DFT results

crystal	space group	functional	calculated band gap E_g [eV]
Ru2CoNiAl4	P4/mmm, no. 123	WC	0.00